Relaxed structures from a DFT study of the etch step PF3(g) → F (on 1 Al) + PF2 (on 2 Al and 1 O) (PF3 breaking its P-F bond) on bare α-Al2O3(1-102)

They can include metastable forms, forms that only their symmetry keeps from distorting, and reference structures, such as a clean host or a free molecule. Many lattices were held, and may come from another functional. Learned potentials proposed many of the starting structures, and made any amorphous part.

A slab (60 Al, 3 F, 90 O and 1 P atoms), relaxed in r2SCAN+rVV10 with the first 50 atoms held:
154
Lattice="10.7983 0 0 0.6738 11.2722 0 0 0 25" pbc="T T F"
O 1.942 0.214 6
O 6.597 0.615 6
O 8.556 2.468 6
O 2.412 2.869 6
O 4.371 4.723 6
O 9.026 5.123 6
O 10.985 6.977 6
O 4.841 7.378 6
O 6.8 9.231 6
O 0.657 9.632 6
Al 8.32 0.701 6.405
Al 1.066 1.7 6.405
Al 4.136 2.955 6.405
Al 7.68 3.955 6.405
Al 10.75 5.21 6.405
Al 3.495 6.209 6.405
Al 6.565 7.464 6.405
Al 10.109 8.464 6.405
Al 2.38 9.719 6.405
Al 5.924 10.718 6.405
O 10.227 0.906 6.92
O 4.373 1.151 6.92
O 6.042 3.16 6.92
O 10.987 3.405 6.92
O 1.858 5.415 6.92
O 6.802 5.66 6.92
O 8.472 7.669 6.92
O 2.617 7.914 6.92
O 4.287 9.924 6.92
O 9.231 10.169 6.92
Al 2.884 0.315 7.686
Al 6.163 1.457 7.686
Al 9.498 2.569 7.686
Al 1.979 3.712 7.686
Al 5.314 4.824 7.686
Al 8.592 5.966 7.686
Al 1.129 7.078 7.686
Al 4.408 8.221 7.686
Al 7.743 9.333 7.686
Al 11.021 10.475 7.686
O 7.975 1.323 8.135
O 1.775 1.754 8.135
O 3.791 3.577 8.135
O 8.389 4.008 8.135
O 10.404 5.831 8.135
O 4.204 6.263 8.135
O 6.22 8.086 8.135
O 10.818 8.517 8.135
O 2.035 10.34 8.135
O 6.633 10.772 8.135
O 5.484 1.726 9.413
O 10.092 2.15 9.409
O 1.307 3.976 9.41
O 5.904 4.403 9.414
O 7.914 6.231 9.41
O 1.727 6.659 9.411
O 3.735 8.494 9.412
O 8.339 8.913 9.409
O 10.347 10.745 9.41
O 4.15 11.175 9.415
Al 8.59 0.925 9.802
Al 1.108 2.058 9.799
Al 4.406 3.182 9.808
Al 7.715 4.308 9.801
Al 11.027 5.431 9.802
Al 3.538 6.561 9.806
Al 6.836 7.687 9.803
Al 10.149 8.813 9.802
Al 2.659 9.955 9.805
Al 5.96 11.072 9.804
O 7.094 0.095 10.492
O 1.24 0.355 10.511
O 2.91 2.356 10.521
O 7.845 2.599 10.493
O 9.525 4.602 10.489
O 3.659 4.85 10.51
O 5.34 6.853 10.494
O 10.281 7.104 10.491
O 1.159 9.118 10.488
O 6.093 9.362 10.493
Al 3.04 0.649 11.223
Al 6.345 1.771 11.188
Al 9.643 2.895 11.175
Al 2.175 4.021 11.215
Al 5.469 5.143 11.196
Al 8.782 6.271 11.182
Al 1.287 7.409 11.18
Al 4.596 8.535 11.184
Al 7.9 9.657 11.179
Al 11.208 10.784 11.18
O 4.853 0.54 11.579
O 9.462 0.972 11.578
O 0.659 2.8 11.556
O 5.257 3.221 11.589
O 7.281 5.043 11.577
O 1.091 5.47 11.579
O 3.097 7.314 11.569
O 7.704 7.728 11.572
O 9.709 9.561 11.569
O 3.518 10 11.586
O 6.976 1.37 12.847
O 9.401 5.866 12.846
O 0.611 7.709 12.837
O 5.217 8.126 12.847
O 7.238 9.95 12.848
O 1.026 10.392 12.844
O 2.396 0.968 12.928
O 9.001 3.184 12.855
O 4.787 5.441 12.852
O 2.732 3.59 12.951
Al 1.252 2.389 13.231
Al 5.47 0.122 13.294
Al 8.783 1.241 13.301
Al 4.559 3.477 13.331
Al 7.882 4.622 13.305
Al 0.41 5.737 13.296
Al 3.703 6.898 13.289
Al 7.03 7.995 13.299
Al 10.306 9.137 13.293
Al 2.828 10.251 13.308
O 2.198 6.097 14.026
O 10.62 1.553 14.092
O 4.73 1.774 14.065
O 6.392 3.792 14.068
O 0.563 3.993 14.078
O 7.153 6.29 14.06
O 8.818 8.303 14.058
O 2.969 8.552 14.063
O 4.654 10.527 14.056
O 9.587 10.81 14.061
Al 6.625 1.989 14.58
Al 9.707 3.244 14.595
Al 5.517 5.491 14.572
Al 9.055 6.496 14.575
Al 1.326 7.756 14.568
Al 4.876 8.739 14.585
Al 7.947 10.001 14.579
Al 0.678 10.999 14.577
Al 3.199 0.828 14.718
Al 2.389 4.425 14.748
O 6.402 0.217 14.974
O 8.359 2.07 14.977
O 4.171 4.327 14.974
O 8.825 4.729 14.98
O 10.78 6.577 14.958
O 4.636 6.977 14.977
O 6.601 8.83 14.981
O 11.237 9.233 14.973
O 2.392 11.064 14.972
O 2.365 2.45 15.262
F 1.872 4.493 16.438
F 3.601 0.916 16.521
P 2.755 2.574 16.819
F 1.451 1.953 17.453

A slab (60 Al, 3 F, 90 O and 1 P atoms), relaxed in r2SCAN+rVV10 with the first 50 atoms held:
154
Lattice="10.7983 0 0 0.6738 11.2722 0 0 0 25" pbc="T T F"
O 1.942 0.214 6
O 6.597 0.615 6
O 8.556 2.468 6
O 2.412 2.869 6
O 4.371 4.723 6
O 9.026 5.123 6
O 10.985 6.977 6
O 4.841 7.378 6
O 6.8 9.231 6
O 0.657 9.632 6
Al 8.32 0.701 6.405
Al 1.066 1.7 6.405
Al 4.136 2.955 6.405
Al 7.68 3.955 6.405
Al 10.75 5.21 6.405
Al 3.495 6.209 6.405
Al 6.565 7.464 6.405
Al 10.109 8.464 6.405
Al 2.38 9.719 6.405
Al 5.924 10.718 6.405
O 10.227 0.906 6.92
O 4.373 1.151 6.92
O 6.042 3.16 6.92
O 10.987 3.405 6.92
O 1.858 5.415 6.92
O 6.802 5.66 6.92
O 8.472 7.669 6.92
O 2.617 7.914 6.92
O 4.287 9.924 6.92
O 9.231 10.169 6.92
Al 2.884 0.315 7.686
Al 6.163 1.457 7.686
Al 9.498 2.569 7.686
Al 1.979 3.712 7.686
Al 5.314 4.824 7.686
Al 8.592 5.966 7.686
Al 1.129 7.078 7.686
Al 4.408 8.221 7.686
Al 7.743 9.333 7.686
Al 11.021 10.475 7.686
O 7.975 1.323 8.135
O 1.775 1.754 8.135
O 3.791 3.577 8.135
O 8.389 4.008 8.135
O 10.404 5.831 8.135
O 4.204 6.263 8.135
O 6.22 8.086 8.135
O 10.818 8.517 8.135
O 2.035 10.34 8.135
O 6.633 10.772 8.135
O 5.486 1.726 9.412
O 10.091 2.152 9.408
O 1.306 3.978 9.409
O 5.905 4.403 9.415
O 7.913 6.229 9.411
O 1.728 6.66 9.41
O 3.735 8.494 9.411
O 8.338 8.912 9.409
O 10.346 10.744 9.409
O 4.151 11.176 9.413
Al 8.592 0.926 9.803
Al 1.103 2.052 9.795
Al 4.409 3.18 9.806
Al 7.716 4.306 9.803
Al 11.024 5.434 9.801
Al 3.541 6.562 9.807
Al 6.836 7.688 9.804
Al 10.147 8.815 9.802
Al 2.659 9.957 9.807
Al 5.959 11.073 9.804
O 7.094 0.096 10.493
O 1.237 0.354 10.507
O 2.91 2.355 10.515
O 7.846 2.6 10.498
O 9.525 4.602 10.494
O 3.66 4.85 10.509
O 5.34 6.853 10.495
O 10.279 7.102 10.491
O 1.158 9.119 10.486
O 6.093 9.362 10.491
Al 3.04 0.649 11.226
Al 6.349 1.765 11.191
Al 9.64 2.895 11.187
Al 2.171 4.016 11.193
Al 5.472 5.143 11.197
Al 8.776 6.27 11.184
Al 1.289 7.414 11.174
Al 4.595 8.542 11.183
Al 7.896 9.659 11.182
Al 11.208 10.784 11.184
O 0.661 2.799 11.548
O 4.853 0.542 11.579
O 9.458 0.973 11.577
O 5.263 3.219 11.587
O 7.282 5.038 11.586
O 1.096 5.471 11.576
O 3.097 7.318 11.567
O 7.701 7.727 11.573
O 9.707 9.56 11.568
O 3.52 10.002 11.585
O 9.397 5.87 12.849
O 0.606 7.707 12.833
O 7.229 9.949 12.847
O 1.033 10.386 12.845
O 2.39 0.951 12.923
O 6.969 1.38 12.856
O 9.014 3.184 12.877
O 2.75 3.567 12.929
O 4.782 5.438 12.854
O 5.214 8.125 12.85
Al 1.246 2.343 13.208
Al 5.453 0.125 13.302
Al 8.781 1.259 13.308
Al 4.587 3.45 13.325
Al 7.895 4.607 13.321
Al 0.394 5.751 13.278
Al 3.717 6.92 13.281
Al 7.028 7.99 13.303
Al 10.3 9.14 13.289
Al 2.851 10.3 13.323
O 0.589 4.02 14.048
O 2.207 6.113 14.013
O 10.607 1.538 14.057
O 4.714 1.774 14.078
O 6.383 3.792 14.087
O 7.152 6.283 14.065
O 8.819 8.298 14.057
O 2.969 8.567 14.068
O 4.647 10.522 14.069
O 9.582 10.809 14.055
Al 6.617 1.976 14.604
Al 2.419 4.421 14.569
Al 5.509 5.484 14.569
Al 9.056 6.496 14.58
Al 1.329 7.772 14.553
Al 4.876 8.743 14.597
Al 7.944 10.001 14.574
Al 0.671 10.994 14.563
Al 9.733 3.226 14.68
Al 3.26 0.798 14.908
O 6.399 0.207 14.969
O 8.351 2.066 14.991
O 4.136 4.315 14.971
O 8.838 4.731 14.991
O 10.792 6.576 14.962
O 4.632 6.973 14.98
O 6.604 8.821 14.981
O 11.229 9.233 14.972
O 2.377 11.092 15.006
O 2.171 2.453 15.262
F 10.79 2.866 16.423
F 3.779 0.844 16.516
F 1.827 4.4 16.507
P 1.644 2.735 16.705

A slab (60 Al, 3 F, 90 O and 1 P atoms), relaxed in r2SCAN+rVV10 with the first 50 atoms held:
154
Lattice="10.7983 0 0 0.6738 11.2722 0 0 0 25" pbc="T T F"
O 1.942 0.214 6
O 6.597 0.615 6
O 8.556 2.468 6
O 2.412 2.869 6
O 4.371 4.723 6
O 9.026 5.123 6
O 10.985 6.977 6
O 4.841 7.378 6
O 6.8 9.231 6
O 0.657 9.632 6
Al 8.32 0.701 6.405
Al 1.066 1.7 6.405
Al 4.136 2.955 6.405
Al 7.68 3.955 6.405
Al 10.75 5.21 6.405
Al 3.495 6.209 6.405
Al 6.565 7.464 6.405
Al 10.109 8.464 6.405
Al 2.38 9.719 6.405
Al 5.924 10.718 6.405
O 10.227 0.906 6.92
O 4.373 1.151 6.92
O 6.042 3.16 6.92
O 10.987 3.405 6.92
O 1.858 5.415 6.92
O 6.802 5.66 6.92
O 8.472 7.669 6.92
O 2.617 7.914 6.92
O 4.287 9.924 6.92
O 9.231 10.169 6.92
Al 2.884 0.315 7.686
Al 6.163 1.457 7.686
Al 9.498 2.569 7.686
Al 1.979 3.712 7.686
Al 5.314 4.824 7.686
Al 8.592 5.966 7.686
Al 1.129 7.078 7.686
Al 4.408 8.221 7.686
Al 7.743 9.333 7.686
Al 11.021 10.475 7.686
O 7.975 1.323 8.135
O 1.775 1.754 8.135
O 3.791 3.577 8.135
O 8.389 4.008 8.135
O 10.404 5.831 8.135
O 4.204 6.263 8.135
O 6.22 8.086 8.135
O 10.818 8.517 8.135
O 2.035 10.34 8.135
O 6.633 10.772 8.135
O 5.488 1.725 9.41
O 10.094 2.151 9.413
O 1.302 3.978 9.412
O 5.91 4.407 9.41
O 7.916 6.235 9.412
O 1.724 6.66 9.411
O 3.731 8.488 9.412
O 8.338 8.915 9.412
O 10.345 10.742 9.413
O 4.152 11.169 9.412
Al 8.593 0.928 9.804
Al 1.107 2.05 9.805
Al 4.409 3.18 9.803
Al 7.72 4.306 9.804
Al 11.022 5.436 9.804
Al 3.534 6.561 9.803
Al 6.837 7.692 9.804
Al 10.149 8.816 9.804
Al 2.653 9.947 9.805
Al 5.962 11.072 9.803
O 7.096 0.097 10.498
O 1.235 0.344 10.499
O 2.911 2.348 10.498
O 7.849 2.598 10.498
O 9.525 4.604 10.496
O 3.663 4.852 10.494
O 5.339 6.859 10.495
O 10.277 7.108 10.495
O 1.154 9.114 10.496
O 6.093 9.363 10.496
Al 3.038 0.641 11.196
Al 6.353 1.765 11.191
Al 9.656 2.894 11.188
Al 2.164 4.019 11.186
Al 5.468 5.15 11.183
Al 8.779 6.277 11.184
Al 1.285 7.405 11.186
Al 4.593 8.531 11.186
Al 7.896 9.661 11.187
Al 11.208 10.785 11.189
O 4.851 0.542 11.571
O 9.455 0.969 11.581
O 0.668 2.794 11.582
O 5.275 3.225 11.571
O 7.279 5.055 11.576
O 1.088 5.479 11.578
O 3.094 7.306 11.578
O 7.701 7.735 11.579
O 9.707 9.56 11.581
O 3.516 9.987 11.58
O 2.376 0.929 12.873
O 6.964 1.371 12.87
O 8.982 3.193 12.855
O 2.784 3.626 12.853
O 4.793 5.445 12.853
O 9.396 5.88 12.854
O 0.615 7.7 12.855
O 5.212 8.13 12.854
O 7.223 9.963 12.858
O 1.025 10.387 12.858
Al 5.436 0.136 13.297
Al 8.776 1.239 13.309
Al 1.274 2.367 13.311
Al 4.593 3.487 13.29
Al 7.88 4.638 13.299
Al 0.411 5.746 13.304
Al 3.689 6.889 13.303
Al 7.021 7.997 13.303
Al 10.306 9.141 13.304
Al 2.844 10.268 13.312
O 4.714 1.785 14.029
O 10.57 1.542 14.07
O 6.386 3.812 14.055
O 0.533 4.045 14.067
O 2.202 6.051 14.072
O 7.148 6.299 14.069
O 8.812 8.307 14.067
O 2.962 8.551 14.072
O 4.632 10.554 14.07
O 9.569 10.807 14.076
Al 6.62 2.031 14.605
Al 9.7 3.249 14.577
Al 2.436 4.246 14.578
Al 5.51 5.499 14.572
Al 9.051 6.502 14.581
Al 1.325 7.758 14.582
Al 4.865 8.755 14.58
Al 7.939 10.001 14.574
Al 0.679 11.01 14.583
Al 3.088 0.981 14.651
O 6.378 0.22 15.005
O 8.353 2.08 14.993
O 2.198 2.485 14.987
O 4.167 4.317 14.995
O 8.817 4.734 14.988
O 10.774 6.589 14.988
O 4.633 6.983 14.986
O 6.59 8.841 14.992
O 11.239 9.241 14.988
O 2.396 11.09 14.999
F 4.053 0.897 16.511
P 5.419 1.703 16.849
F 6.036 0.654 17.807
F 4.779 2.629 17.928

A slab (60 Al, 3 F, 90 O and 1 P atoms), relaxed in r2SCAN+rVV10 with the first 50 atoms held:
154
Lattice="10.7983 0 0 0.6738 11.2722 0 0 0 25" pbc="T T F"
O 1.942 0.214 6
O 6.597 0.615 6
O 8.556 2.468 6
O 2.412 2.869 6
O 4.371 4.723 6
O 9.026 5.123 6
O 10.985 6.977 6
O 4.841 7.378 6
O 6.8 9.231 6
O 0.657 9.632 6
Al 8.32 0.701 6.405
Al 1.066 1.7 6.405
Al 4.136 2.955 6.405
Al 7.68 3.955 6.405
Al 10.75 5.21 6.405
Al 3.495 6.209 6.405
Al 6.565 7.464 6.405
Al 10.109 8.464 6.405
Al 2.38 9.719 6.405
Al 5.924 10.718 6.405
O 10.227 0.906 6.92
O 4.373 1.151 6.92
O 6.042 3.16 6.92
O 10.987 3.405 6.92
O 1.858 5.415 6.92
O 6.802 5.66 6.92
O 8.472 7.669 6.92
O 2.617 7.914 6.92
O 4.287 9.924 6.92
O 9.231 10.169 6.92
Al 2.884 0.315 7.686
Al 6.163 1.457 7.686
Al 9.498 2.569 7.686
Al 1.979 3.712 7.686
Al 5.314 4.824 7.686
Al 8.592 5.966 7.686
Al 1.129 7.078 7.686
Al 4.408 8.221 7.686
Al 7.743 9.333 7.686
Al 11.021 10.475 7.686
O 7.975 1.323 8.135
O 1.775 1.754 8.135
O 3.791 3.577 8.135
O 8.389 4.008 8.135
O 10.404 5.831 8.135
O 4.204 6.263 8.135
O 6.22 8.086 8.135
O 10.818 8.517 8.135
O 2.035 10.34 8.135
O 6.633 10.772 8.135
O 5.487 1.726 9.411
O 10.095 2.15 9.412
O 1.302 3.978 9.413
O 5.91 4.407 9.41
O 7.915 6.234 9.412
O 1.723 6.661 9.411
O 3.732 8.487 9.409
O 8.338 8.914 9.413
O 10.346 10.742 9.413
O 4.153 11.172 9.409
Al 8.593 0.926 9.804
Al 1.107 2.052 9.804
Al 4.409 3.183 9.804
Al 7.72 4.306 9.804
Al 11.02 5.437 9.804
Al 3.534 6.563 9.804
Al 6.836 7.692 9.805
Al 10.149 8.816 9.803
Al 2.657 9.945 9.801
Al 5.962 11.07 9.803
O 7.095 0.094 10.495
O 1.237 0.346 10.502
O 2.91 2.349 10.5
O 7.851 2.597 10.496
O 9.523 4.604 10.496
O 3.663 4.853 10.494
O 5.34 6.86 10.498
O 10.275 7.109 10.495
O 1.156 9.115 10.498
O 6.092 9.362 10.497
Al 3.038 0.644 11.195
Al 6.35 1.767 11.183
Al 9.656 2.896 11.186
Al 2.165 4.022 11.187
Al 5.468 5.152 11.185
Al 8.774 6.279 11.188
Al 1.285 7.404 11.185
Al 4.598 8.527 11.194
Al 7.896 9.657 11.189
Al 11.212 10.783 11.19
O 4.848 0.546 11.575
O 9.46 0.967 11.582
O 0.667 2.793 11.583
O 5.274 3.227 11.575
O 7.278 5.052 11.578
O 1.084 5.479 11.578
O 3.093 7.307 11.575
O 7.695 7.735 11.585
O 9.71 9.562 11.583
O 3.519 9.989 11.563
O 6.971 1.371 12.849
O 2.366 0.919 12.89
O 8.986 3.192 12.856
O 2.784 3.623 12.852
O 4.799 5.45 12.854
O 9.391 5.88 12.855
O 0.603 7.703 12.851
O 5.193 8.144 12.875
O 7.226 9.957 12.855
O 1.044 10.392 12.865
Al 5.442 0.12 13.297
Al 8.776 1.241 13.301
Al 1.27 2.374 13.311
Al 4.599 3.502 13.298
Al 7.873 4.636 13.305
Al 0.404 5.744 13.303
Al 3.701 6.908 13.309
Al 6.994 8.008 13.317
Al 10.291 9.13 13.303
Al 2.868 10.25 13.279
O 2.941 8.554 14.048
O 4.617 10.567 14.039
O 10.577 1.532 14.079
O 4.733 1.801 14.054
O 6.387 3.802 14.068
O 0.528 4.043 14.067
O 2.197 6.056 14.063
O 7.142 6.3 14.074
O 8.809 8.31 14.076
O 9.577 10.803 14.068
Al 3.14 1.019 14.628
Al 6.62 1.995 14.574
Al 9.692 3.251 14.581
Al 2.435 4.253 14.575
Al 5.504 5.505 14.583
Al 9.043 6.506 14.582
Al 1.322 7.751 14.567
Al 7.929 10.009 14.584
Al 11.453 11.003 14.565
Al 4.836 8.775 14.677
O 6.384 0.228 14.98
O 8.347 2.077 14.985
O 2.193 2.484 14.978
O 4.159 4.331 14.985
O 8.815 4.736 14.989
O 10.769 6.591 14.985
O 4.621 6.982 14.993
O 6.586 8.847 14.993
O 11.251 9.243 14.998
O 2.403 11.077 15.055
F 3.99 9.397 16.426
F 3.55 0.555 16.501
P 3.156 10.674 17.077
F 4.02 10.57 18.412

A slab (60 Al, 3 F, 90 O and 1 P atoms), relaxed in r2SCAN+rVV10 with the first 50 atoms held:
154
Lattice="10.7983 0 0 0.6738 11.2722 0 0 0 25" pbc="T T F"
O 1.942 0.214 6
O 6.597 0.615 6
O 8.556 2.468 6
O 2.412 2.869 6
O 4.371 4.723 6
O 9.026 5.123 6
O 10.985 6.977 6
O 4.841 7.378 6
O 6.8 9.231 6
O 0.657 9.632 6
Al 8.32 0.701 6.405
Al 1.066 1.7 6.405
Al 4.136 2.955 6.405
Al 7.68 3.955 6.405
Al 10.75 5.21 6.405
Al 3.495 6.209 6.405
Al 6.565 7.464 6.405
Al 10.109 8.464 6.405
Al 2.38 9.719 6.405
Al 5.924 10.718 6.405
O 10.227 0.906 6.92
O 4.373 1.151 6.92
O 6.042 3.16 6.92
O 10.987 3.405 6.92
O 1.858 5.415 6.92
O 6.802 5.66 6.92
O 8.472 7.669 6.92
O 2.617 7.914 6.92
O 4.287 9.924 6.92
O 9.231 10.169 6.92
Al 2.884 0.315 7.686
Al 6.163 1.457 7.686
Al 9.498 2.569 7.686
Al 1.979 3.712 7.686
Al 5.314 4.824 7.686
Al 8.592 5.966 7.686
Al 1.129 7.078 7.686
Al 4.408 8.221 7.686
Al 7.743 9.333 7.686
Al 11.021 10.475 7.686
O 7.975 1.323 8.135
O 1.775 1.754 8.135
O 3.791 3.577 8.135
O 8.389 4.008 8.135
O 10.404 5.831 8.135
O 4.204 6.263 8.135
O 6.22 8.086 8.135
O 10.818 8.517 8.135
O 2.035 10.34 8.135
O 6.633 10.772 8.135
O 5.488 1.726 9.41
O 10.094 2.151 9.412
O 1.302 3.978 9.413
O 5.91 4.407 9.411
O 7.916 6.234 9.412
O 1.723 6.66 9.412
O 3.731 8.486 9.411
O 8.338 8.915 9.412
O 10.345 10.742 9.412
O 4.153 11.171 9.41
Al 8.593 0.927 9.803
Al 1.106 2.053 9.804
Al 4.408 3.182 9.804
Al 7.72 4.307 9.804
Al 11.021 5.436 9.804
Al 3.535 6.563 9.804
Al 6.836 7.691 9.805
Al 10.149 8.815 9.803
Al 2.655 9.944 9.802
Al 5.962 11.07 9.803
O 7.095 0.094 10.494
O 1.235 0.345 10.498
O 2.91 2.35 10.497
O 7.849 2.598 10.496
O 9.524 4.604 10.496
O 3.663 4.854 10.496
O 5.34 6.86 10.498
O 10.277 7.108 10.496
O 1.155 9.114 10.495
O 6.091 9.362 10.497
Al 3.037 0.643 11.189
Al 6.351 1.767 11.183
Al 9.655 2.896 11.186
Al 2.165 4.022 11.187
Al 5.469 5.152 11.185
Al 8.777 6.278 11.188
Al 1.285 7.404 11.186
Al 4.596 8.529 11.196
Al 7.898 9.658 11.186
Al 11.21 10.783 11.186
O 4.85 0.546 11.572
O 9.459 0.969 11.58
O 0.666 2.796 11.582
O 5.274 3.225 11.575
O 7.279 5.051 11.579
O 1.087 5.479 11.58
O 3.094 7.307 11.579
O 7.697 7.734 11.582
O 9.709 9.561 11.58
O 3.515 9.988 11.57
O 2.37 0.936 12.869
O 6.97 1.365 12.853
O 8.985 3.191 12.856
O 2.783 3.623 12.856
O 4.799 5.447 12.855
O 9.396 5.879 12.856
O 0.611 7.702 12.854
O 5.201 8.136 12.872
O 7.228 9.959 12.854
O 1.032 10.39 12.858
Al 5.443 0.121 13.29
Al 8.78 1.239 13.302
Al 1.265 2.377 13.309
Al 4.598 3.499 13.298
Al 7.876 4.635 13.304
Al 0.41 5.745 13.305
Al 3.698 6.9 13.31
Al 7.007 8.005 13.312
Al 10.3 9.136 13.302
Al 2.852 10.255 13.294
O 4.627 10.559 14.027
O 10.572 1.539 14.077
O 4.728 1.796 14.053
O 6.387 3.8 14.067
O 0.532 4.042 14.071
O 2.2 6.054 14.068
O 7.146 6.298 14.073
O 8.813 8.309 14.069
O 2.954 8.551 14.067
O 9.574 10.807 14.07
Al 3.114 1.013 14.603
Al 6.619 1.994 14.574
Al 9.692 3.249 14.583
Al 2.438 4.252 14.579
Al 5.509 5.501 14.582
Al 9.048 6.505 14.58
Al 1.324 7.756 14.577
Al 4.849 8.759 14.649
Al 7.935 10.01 14.578
Al 0.669 11.006 14.573
O 6.372 0.223 14.994
O 8.343 2.077 14.987
O 2.199 2.484 14.993
O 4.162 4.329 14.988
O 8.816 4.735 14.989
O 10.774 6.59 14.988
O 4.629 6.979 14.996
O 6.593 8.844 14.988
O 11.244 9.244 14.991
O 2.403 11.086 15.002
F 4.218 9.509 16.501
P 4.118 11.092 16.845
F 2.884 11.018 17.777
F 5.221 11.064 17.948
